First-principles data

compound & symmetry & system & functional & remark & result \\
\hline
OH⁻ formation via the gas-phase ion-pair process Bi(OH) + e → OH⁻ + Bi⁺ + e & - & - & r2SCAN-D4//ωB97X-D3(BJ) & not checked against measurements; an atom's spin-orbit lowering may be too small & thermochemical reaction threshold ΔE(0 K) 8.60 eV \\
Cl substituting for one Al atom at a depth of 4.2 Å in Al/Ru-terminated RuAl(110) & - & - & rev-vdW-DF2 & - & height h of Cl above the top atoms of the bare surface -4.22 angstrom; off-site displacement of Cl 0.34 angstrom; r(Cl–nearest Ru) 2.36 angstrom; r(Cl–nearest Al) 2.78 angstrom; Bader effective charge of Cl -0.45 e; maximum host-atom displacement 0.13 angstrom \\
Si-doped monoclinic ZrO$_2$ (P21/c) with 6.25% of cation sites substituted & - & polar-phase (111) in-plane lattice, ε$_∥$ = +1%, this phase in its lowest-energy epitaxial orientation, single quasirandom Zr$_{30}$Si$_2$O$_{64}$ supercell & GGA-PBEsol & not checked against measurements; the polar phase is strongly distorted; the monoclinic phase is strongly distorted & energy above the polar Pca2_1 film 48.8 meV per formula unit \\
zinc blende Ge$_{0.5}$Si$_{0.5}$ & - & Ba-for-Ge substitution & HSE & - & nearest-neighbour Ba–Si distance, charge state 0 2.85 angstrom; Ba dopant offset from the lattice site at q = 0 1.30 angstrom; nearest-neighbour Ba–Si distance, charge state -1 3.07 angstrom; Ba dopant offset from the lattice site at q = -1 1.28 angstrom; nearest-neighbour Ba–Si distance, charge state -2 3.07 angstrom; Ba dopant offset from the lattice site at q = -2 1.26 angstrom \\
molecularly adsorbed H(acac) on Ru(0001) & - & Hacac: acetylacetone (enol) & detailed balance with unit sticking on rev-vdW-DF2 & this method missed its lab check on binding energies & log10(k$_d$/s⁻¹) for desorption at 200 °C 0.7; log10(k$_d$/s⁻¹) for desorption at 300 °C 4.0; log10(k$_d$/s⁻¹) for desorption at 400 °C 6.2 \\
amorphous indium gallium zinc oxide with an atomic ratio of In:Ga:Zn = 4:1:1 & - & O atom (bonded to 1 In and 2 Ga; 3.12 Å from the defect) at interstitial H (charge +1; as a hydroxyl; nearest metals Ga at 2.5 Å, In at 2.5 Å, In at 2.5 Å, Zn at 2.7 Å and In at 3.3 Å) & LAK on r2SCAN geometries & such values missed their lab check; a learned potential made the glass; the sign means little, as η is near 1 & ¹⁷O quadrupole coupling C_Q (eQV_zz/h) 4.06 MHz \\
a-InGaZnO$_4$ (cooling rate 3 K/ps) & - & O atom (bonded to 2 In, 1 Ga and 1 Zn; 3.17 Å from the defect) at an O vacancy holding one H (charge -1; as H on metal; the missing O was bonded to 3 In; nearest metals In at 1.6 Å, In at 2.1 Å, In at 2.2 Å, Ga at 2.9 Å and Ga at 3.5 Å) & LAK on r2SCAN geometries & such values missed their lab check; a learned potential made the glass; metals trap two of the electrons, and in HSE06 such forms are almost never as stable as charge +1; the sign means little, as η is near 1 & ¹⁷O quadrupole coupling C_Q (eQV_zz/h) -1.49 MHz \\
amorphous In-Zn oxide (In:Zn = 1:5) & - & In atom (bonded to 5 O; 3.56 Å from the defect) at interstitial H (charge -1; as H on metal; nearest metals Zn at 1.6 Å, Zn at 1.7 Å, Zn at 2.7 Å, Zn at 2.7 Å and Zn at 2.8 Å) & r²SCAN & not checked against measurements; a learned potential made the glass; usually not the lowest form at this charge; without the cell's charged background, about 0.2 eV higher per unit of positive charge; with the core hole its sign may differ & ΔE$_B$(In 1s, initial state) with respect to the pristine-film In average 0.34 eV; defect-induced initial-state shift in the In 1s binding energy of the same atom -0.12 eV \\
adsorbate-free Ir (111) facet & - & surface Ir atom (bonded to 9 Ir, and to Cl of the adsorbate; level with the adsorbate-free surface's top heavy atom; one of 3 alike) beside the adsorbed product of the step HfCl4 → HfCl3* + Cl*, adsorbed at an areal density of 0.98/nm² & r2SCAN ΔSCF on r2SCAN+rVV10 geometries & its lab check passed, but had no case like this; the product may have lower forms & binding energy of the Ir 4f7/2 photoemission line (zero at the Fermi level, calibrated using one measured line) 60.41 eV; ΔBE(Ir 4f7/2) vs. the substrate peak -0.40 eV; Ir 4f7/2 initial-state shift vs. the substrate line -0.38 eV; final-state contribution to the Ir 4f7/2 core-level shift relative to the substrate peak -0.02 eV \\
antipolar orthorhombic (Pbca) ZrO$_2$ co-doped with 3.12 cat.% Ca and 6.25 cat.% Ta & - & zero external stress, random alloy modelled by one Zr$_{29}$Ta$_2$CaO$_{64}$ SQS & r2SCAN+rVV10 & - & Ta effective coordination number 6.7; mean bond distance of Ta to its bonded neighbours 2.050 angstrom; Zr effective coordination number 6.8; mean bond distance of Zr to its bonded neighbours 2.148 angstrom; Ca effective coordination number 6.9; mean bond distance of Ca to its bonded neighbours 2.305 angstrom \\
wurtzite Al0.75Sc0.25N with La on 8.33% of the cation sites & - & (0001) film at -3% biaxial strain, one quasi-random Al32Sc12La4N48 cell, single domain & LDA & not checked against measurements & e33 1.96 C/m²; e31 -0.77 C/m²; e15 -0.73 C/m²; e31,f piezoelectric coefficient of a substrate-clamped film -1.70 C/m² \\
parallel two-layer InSe with the top layer sliding from BccB to CaaC over an AbbA bottom layer & - & vertical pressure P$_z$ = 2 GPa, site labels in bottom-up order, uppercase anions & HSE06-D3(BJ) on r2SCAN+rVV10 geometries & not checked against measurements & change in the electrostatic potential jump, upper minus lower vacuum 4.5 mV; out-of-plane 2D switchable polarisation (magnitude of ΔP$_z$/2) 0.020 pC/m \\
CH$_3$ on W(110) & - & - & detailed balance with unit sticking on r2SCAN+rVV10//rev-vdW-DF2 & the same calculation in rev-vdW-DF2 missed its lab check on binding energies & log10(k$_d$/s⁻¹) for desorption at 200 °C -11.9; log10(k$_d$/s⁻¹) for desorption at 300 °C -6.9; log10(k$_d$/s⁻¹) for desorption at 400 °C -3.4 \\
β-Ga$_2$O$_3$($\bar{2}$01) slab in vacuum (6 cation layers, bulk space group C2/m) & - & 12.2 × 3.0 × 5.8 Å cell setting, 2×1 lateral supercell, uptake of 2 HCl per 45 Å² of each surface & r2SCAN+rVV10 & not checked against measurements & percent change in the distance between cation planes 1 and 2 with respect to the bulk (counting inward from each surface and averaging the two) 3.3 %; percent change in the distance between cation planes 2 and 3 with respect to the bulk (counting inward from each surface and averaging the two) -0.6 %; percent change in the distance between cation planes 3 and 4 with respect to the bulk (counting inward from each surface and averaging the two) 0.8 % \\
hydrogen-covered AlN(000$\bar{1}$) & - & reaction Ga(C2H5)3(g) + H* → Ga(C2H5)2* + C2H6(g) (exchange with a surface group; the molecule's C atom bonds to the surface group's H atom, and the rest of the molecule stays on the surface) at a surface N atom, H coverage of 3/4 monolayer, surface supercell of 1.00 nm² & HSE06-D3(BJ)//r2SCAN+rVV10 & not checked against measurements & activation barrier from the adsorbed state 1.29 eV; energy of the transition state above the separated reactants -0.75 eV; E$_a$,rev (from adsorbed products) 0.96 eV \\
monoclinic ZrO2 & P21/c & Cu on Zr's site, charge +1, spin 1, about C1 symmetry, nucleus: Cu with 4 O at 1.80 to 1.84 Å, part of the defect, 1.84 Å from the atom with the most spin & HSE & not checked against measurements; a lower, rearranged state exists & ⁶³Cu NQCC (eQV_zz/h) 96.9 MHz; η$_Q$ 0.21 \\